amorphous ternary oxide containing indium and zinc in a mole ratio of 1 to 1, In atom (neighbours O at 2.16, 2.22, 2.22, 2.25, 2.26 and 2.28 Å; nearest metal Zn at 2.89 Å; 4.84 Å from the defect) at an O vacancy (charge +1; the missing O was bonded to 1 In and 2 Zn; nearest metals Zn at 1.7 Å, Zn at 2.0 Å, In at 2.4 Å, In at 3.4 Å and Zn at 3.6 Å) by DFT-r2SCAN (remark: not checked against measurements; a learned potential made the glass; the structure isn't a minimum in HSE06; it may ionize in a larger cell; this method's Ga and In couplings were 30 to 70% too small in two measured radicals; the isotropic part lacks core polarization; this form is never the stable one in HSE06) => A_iso(¹¹⁵In) 124 MHz, smallest-magnitude principal value of the ¹¹⁵In hyperfine tensor 123 MHz, ¹¹⁵In hyperfine interaction along the principal axis of second-strongest coupling 124 MHz, A_max(¹¹⁵In) (hyperfine principal value of largest magnitude) 126 MHz
amorphous indium gallium zinc oxide with an atomic ratio of In:Ga:Zn = 2:1:2, In atom (neighbours O at 2.13, 2.17, 2.18, 2.18, 2.28 and 2.47 Å; nearest metal In at 3.09 Å; 4.49 Å from the defect) at an O vacancy (charge +1; the missing O was bonded to 2 In, 1 Ga and 1 Zn; nearest metals Ga at 1.8 Å, Zn at 1.9 Å, In at 2.7 Å, In at 2.7 Å and Zn at 3.3 Å) by DFT-r2SCAN (remark: not checked against measurements; a learned potential made the glass; this method's Ga and In couplings were 30 to 70% too small in two measured radicals; the isotropic part lacks core polarization; this form is never the stable one in HSE06) => A_iso(¹¹⁵In) 72.2 MHz, smallest-magnitude principal value of the ¹¹⁵In hyperfine tensor 70.6 MHz, ¹¹⁵In hyperfine interaction along the principal axis of second-strongest coupling 70.8 MHz, A_max(¹¹⁵In) (hyperfine principal value of largest magnitude) 75.1 MHz
melt-quenched amorphous InGaZnO4 (quench rate 270 K/ps), In atom (neighbours O at 2.04, 2.09 and 2.30 Å; nearest metal Zn at 3.12 Å; 2.88 Å from the defect) with the most spin in its sphere at an O vacancy holding one H (charge 0; as H on metal; the missing O was bonded to 1 In, 1 Ga and 2 Zn; nearest metals Ga at 1.9 Å, Zn at 2.4 Å, Zn at 2.5 Å, In at 2.9 Å and Ga at 3.4 Å) by HSE06 on r2SCAN geometries (remark: not checked against measurements; a learned potential made the glass; this method's Ga and In couplings were 30 to 70% too small in two measured radicals; the isotropic part lacks core polarization; this form is never the stable one in HSE06) => A_iso(¹¹⁵In) 6466 MHz, smallest-magnitude principal value of the ¹¹⁵In hyperfine tensor 6355 MHz, ¹¹⁵In hyperfine interaction along the principal axis of second-strongest coupling 6360 MHz, A_max(¹¹⁵In) (hyperfine principal value of largest magnitude) 6684 MHz
amorphous indium gallium zinc oxide with an atomic ratio of In:Ga:Zn = 2:1:1, In atom (neighbours O at 2.12, 2.16, 2.17 and 2.26 Å; nearest metal In at 3.16 Å; 1.87 Å from the defect) with the most spin in its sphere at an O vacancy (charge +1; the missing O was bonded to 2 In and 1 Ga; nearest metals In at 1.9 Å, Ga at 2.2 Å, In at 2.2 Å, Zn at 3.8 Å and In at 3.9 Å) by HSE06 on r2SCAN geometries (remark: not checked against measurements; a learned potential made the glass; this method's Ga and In couplings were 30 to 70% too small in two measured radicals; the isotropic part lacks core polarization; this form is never the stable one in HSE06) => A_iso(¹¹⁵In) 3753 MHz, smallest-magnitude principal value of the ¹¹⁵In hyperfine tensor 3646 MHz, ¹¹⁵In hyperfine interaction along the principal axis of second-strongest coupling 3652 MHz, A_max(¹¹⁵In) (hyperfine principal value of largest magnitude) 3960 MHz
amorphous ternary oxide containing indium and gallium in a mole ratio of 1 to 1, In atom (neighbours O at 2.12, 2.19, 2.20 and 2.33 Å; nearest metal Ga at 3.12 Å; 1.99 Å from the defect) with the most spin in its sphere at an O vacancy (charge +1; the missing O was bonded to 2 In and 1 Ga; nearest metals In at 2.0 Å, In at 3.0 Å, Ga at 3.1 Å, Ga at 3.2 Å and Ga at 3.3 Å) by HSE06 on r2SCAN geometries (remark: not checked against measurements; a learned potential made the glass; this method's Ga and In couplings were 30 to 70% too small in two measured radicals; the isotropic part lacks core polarization; this form is never the stable one in HSE06) => A_iso(¹¹⁵In) 7671 MHz, smallest-magnitude principal value of the ¹¹⁵In hyperfine tensor 7571 MHz, ¹¹⁵In hyperfine interaction along the principal axis of second-strongest coupling 7582 MHz, A_max(¹¹⁵In) (hyperfine principal value of largest magnitude) 7858 MHz
amorphous indium gallium zinc oxide with an atomic ratio of In:Ga:Zn = 3:1:2, In atom (neighbours O at 2.10, 2.11, 2.12 and 2.19 Å; nearest metal In at 2.94 Å; 2.21 Å from the defect) at an O vacancy holding one H (charge 0; as H on metal; the missing O was bonded to 3 In and 1 Ga; nearest metals In at 2.0 Å, Ga at 2.1 Å, In at 2.2 Å, In at 2.3 Å and Zn at 3.2 Å) by DFT-r2SCAN (remark: not checked against measurements; a learned potential made the glass; it may ionize in a larger cell; this method's Ga and In couplings were 30 to 70% too small in two measured radicals; the isotropic part lacks core polarization; this form is never the stable one in HSE06) => A_iso(¹¹⁵In) 1947 MHz, smallest-magnitude principal value of the ¹¹⁵In hyperfine tensor 1881 MHz, ¹¹⁵In hyperfine interaction along the principal axis of second-strongest coupling 1885 MHz, A_max(¹¹⁵In) (hyperfine principal value of largest magnitude) 2076 MHz
amorphous In-Zn oxide (In:Zn = 2:1), In atom (neighbours O at 2.07, 2.13, 2.15, 2.23 and 2.24 Å; nearest metal Zn at 3.03 Å; 2.29 Å from the defect) at an O vacancy (charge +1; the missing O was bonded to 3 In; nearest metals In at 1.8 Å, In at 2.3 Å, In at 3.4 Å, In at 3.6 Å and In at 3.7 Å) by LAK on r2SCAN geometries (remark: not checked against measurements; a learned potential made the glass; it may ionize in a larger cell; the isotropic part lacks core polarization; this form is never the stable one in HSE06) => A_iso(¹¹⁵In) 594 MHz, smallest-magnitude principal value of the ¹¹⁵In hyperfine tensor 557 MHz, ¹¹⁵In hyperfine interaction along the principal axis of second-strongest coupling 560 MHz, A_max(¹¹⁵In) (hyperfine principal value of largest magnitude) 666 MHz
amorphous In-Ga-Zn oxide (In:Ga:Zn = 2:1:3), metal with the most spin at an O vacancy holding one H (charge 0; with one electron trapped on metals) by DFT-r2SCAN (remark: not checked against measurements; a learned potential made the glass; this method's Ga and In couplings were 30 to 70% too small in two measured radicals; the isotropic part lacks core polarization; such forms are almost never the stable ones; most sites may ionize in a larger cell) => isotropic ¹¹⁵In hyperfine coupling (mean over 4 sites where that is In) 2929 MHz, Fermi-contact term of the ¹¹⁵In hyperfine interaction (lowest value among 4 sites where that atom is In) 1632 MHz, ¹¹⁵In contact hyperfine constant (max over sites where that atom is In, N = 4) 5056 MHz, scatter (1σ) of the isotropic ¹¹⁵In hyperfine coupling (over 4 sites where that is In) 1508 MHz
amorphous indium gallium zinc oxide with an atomic ratio of In:Ga:Zn = 1:1:2, In atom (neighbours O at 2.08, 2.12, 2.12, 2.15 and 2.53 Å; nearest metal Ga at 3.07 Å; 4.18 Å from the defect) at an O vacancy (charge +1; the missing O was bonded to 1 In, 1 Ga and 2 Zn; nearest metals Zn at 1.9 Å, Zn at 1.9 Å, In at 2.2 Å, Ga at 2.9 Å and Ga at 3.6 Å) by HSE06 on r2SCAN geometries (remark: not checked against measurements; a learned potential made the glass; it may ionize in a larger cell; this method's Ga and In couplings were 30 to 70% too small in two measured radicals; the isotropic part lacks core polarization; this form is never the stable one in HSE06) => A_iso(¹¹⁵In) 88.0 MHz, smallest-magnitude principal value of the ¹¹⁵In hyperfine tensor 87.0 MHz, ¹¹⁵In hyperfine interaction along the principal axis of second-strongest coupling 87.0 MHz, A_max(¹¹⁵In) (hyperfine principal value of largest magnitude) 89.0 MHz
amorphous ternary oxide containing indium and gallium in a mole ratio of 1 to 2, In atom (neighbours O at 2.10, 2.11, 2.13, 2.26, 2.31 and 2.34 Å; nearest metal Ga at 3.09 Å; 4.88 Å from the defect) at an O vacancy (charge +1; the missing O was bonded to 3 Ga; nearest metals Ga at 1.9 Å, Ga at 2.0 Å, Ga at 2.5 Å, In at 3.2 Å and Ga at 3.3 Å) by LAK on r2SCAN geometries (remark: not checked against measurements; a learned potential made the glass; it may ionize in a larger cell; the isotropic part lacks core polarization; this form is never the stable one in HSE06) => A_iso(¹¹⁵In) 84.0 MHz, smallest-magnitude principal value of the ¹¹⁵In hyperfine tensor 83.0 MHz, ¹¹⁵In hyperfine interaction along the principal axis of second-strongest coupling 83.0 MHz, A_max(¹¹⁵In) (hyperfine principal value of largest magnitude) 87.0 MHz
amorphous indium gallium zinc oxide with an atomic ratio of In:Ga:Zn = 4:1:1, In atom (neighbours O at 2.04, 2.06, 2.20, 2.25, 2.43 and 2.45 Å; nearest metal Zn at 2.94 Å; 5.48 Å from the defect) at an O vacancy holding one H (charge 0; as H on metal; the missing O was bonded to 3 In and 1 Ga; nearest metals In at 1.8 Å, In at 1.9 Å, In at 2.5 Å, In at 3.3 Å and In at 3.4 Å) by LAK on r2SCAN geometries (remark: not checked against measurements; a learned potential made the glass; it may ionize in a larger cell; the isotropic part lacks core polarization; this form is never the stable one in HSE06) => A_iso(¹¹⁵In) 44.4 MHz, smallest-magnitude principal value of the ¹¹⁵In hyperfine tensor 42.6 MHz, ¹¹⁵In hyperfine interaction along the principal axis of second-strongest coupling 42.9 MHz, A_max(¹¹⁵In) (hyperfine principal value of largest magnitude) 47.8 MHz
amorphous ternary oxide containing indium and zinc in a mole ratio of 1 to 3, In atom (neighbours O at 2.07, 2.11, 2.12, 2.17 and 2.17 Å; nearest metal Zn at 2.95 Å; 3.2 Å from the defect) at interstitial H (charge 0; as H on metal; nearest metals Zn at 1.9 Å, Zn at 2.2 Å, Zn at 2.7 Å, Zn at 2.7 Å and Zn at 2.9 Å) by LAK on r2SCAN geometries (remark: a learned potential made the glass; the isotropic part lacks core polarization; this form is never the stable one in HSE06) => A_iso(¹¹⁵In) -31.7 MHz, smallest-magnitude principal value of the ¹¹⁵In hyperfine tensor -31.0 MHz, ¹¹⁵In hyperfine interaction along the principal axis of second-strongest coupling -31.3 MHz, A_max(¹¹⁵In) (hyperfine principal value of largest magnitude) -33.0 MHz
amorphous ternary oxide containing indium and gallium in a mole ratio of 2 to 1, In atom (neighbours O at 2.06, 2.12, 2.16, 2.19 and 2.20 Å; nearest metal Ga at 2.90 Å; 4.35 Å from the defect) at an O vacancy (charge +1; the missing O was bonded to 2 In and 1 Ga; nearest metals Ga at 1.8 Å, In at 2.2 Å, In at 2.6 Å, In at 3.2 Å and In at 3.4 Å) by DFT-r2SCAN (remark: not checked against measurements; a learned potential made the glass; it may ionize in a larger cell; this method's Ga and In couplings were 30 to 70% too small in two measured radicals; the isotropic part lacks core polarization; this form is never the stable one in HSE06) => A_iso(¹¹⁵In) 144 MHz, smallest-magnitude principal value of the ¹¹⁵In hyperfine tensor 141 MHz, ¹¹⁵In hyperfine interaction along the principal axis of second-strongest coupling 141 MHz, A_max(¹¹⁵In) (hyperfine principal value of largest magnitude) 149 MHz
amorphous indium gallium zinc oxide with an atomic ratio of In:Ga:Zn = 3:2:1, In atom (neighbours O at 2.09, 2.18, 2.22, 2.22, 2.22 and 2.41 Å; nearest metal Ga at 3.26 Å; 6.27 Å from the defect) at an O vacancy holding one H (charge 0; as H on metal; the missing O was bonded to 1 In, 1 Ga and 1 Zn; nearest metals Zn at 1.9 Å, Ga at 1.9 Å, In at 2.2 Å, Ga at 3.3 Å and Ga at 3.8 Å) by HSE06 on r2SCAN geometries (remark: not checked against measurements; a learned potential made the glass; this method's Ga and In couplings were 30 to 70% too small in two measured radicals; the isotropic part lacks core polarization; this form is never the stable one in HSE06) => A_iso(¹¹⁵In) 96.0 MHz, smallest-magnitude principal value of the ¹¹⁵In hyperfine tensor 92.0 MHz, ¹¹⁵In hyperfine interaction along the principal axis of second-strongest coupling 93.0 MHz, A_max(¹¹⁵In) (hyperfine principal value of largest magnitude) 102 MHz
amorphous In-Ga-Zn oxide (In:Ga:Zn = 2:3:1), In atom (neighbours O at 2.11, 2.12, 2.16, 2.16 and 2.21 Å; nearest metal Ga at 3.02 Å; 2.36 Å from the defect) at an O vacancy holding two H (charge +1; as H2; the missing O was bonded to 1 In, 2 Ga and 1 Zn; nearest metals Ga at 2.1 Å, Ga at 2.3 Å, In at 2.4 Å, Zn at 2.8 Å and Ga at 3.4 Å) by DFT-r2SCAN (remark: not checked against measurements; a learned potential made the glass; this method's Ga and In couplings were 30 to 70% too small in two measured radicals; the isotropic part lacks core polarization; this form is never the stable one in HSE06) => A_iso(¹¹⁵In) 492 MHz, smallest-magnitude principal value of the ¹¹⁵In hyperfine tensor 471 MHz, ¹¹⁵In hyperfine interaction along the principal axis of second-strongest coupling 472 MHz, A_max(¹¹⁵In) (hyperfine principal value of largest magnitude) 534 MHz
amorphous indium gallium zinc oxide with an atomic ratio of In:Ga:Zn = 1:2:1, In atom (neighbours O at 2.05, 2.15, 2.16, 2.17, 2.31 and 2.42 Å; nearest metal Zn at 3.13 Å; 4.06 Å from the defect) at an O vacancy (charge +1; the missing O was bonded to 3 Ga; nearest metals Ga at 1.8 Å, Ga at 1.8 Å, Ga at 2.4 Å, Ga at 3.3 Å and Zn at 3.4 Å) by LAK on r2SCAN geometries (remark: not checked against measurements; a learned potential made the glass; the isotropic part lacks core polarization; this form is never the stable one in HSE06) => A_iso(¹¹⁵In) 12.7 MHz, smallest-magnitude principal value of the ¹¹⁵In hyperfine tensor 11.6 MHz, ¹¹⁵In hyperfine interaction along the principal axis of second-strongest coupling 12.2 MHz, A_max(¹¹⁵In) (hyperfine principal value of largest magnitude) 14.5 MHz